r²SCAN run on cubic SrPd4In (space group F-43m) finished: ΔHf = -0.53 eV atom⁻¹
rVV10 run on rhombohedral HfZrSnS6 (space group R3), 2D sheet, layer count 1 finished: ΔHf = -1.16 eV atom⁻¹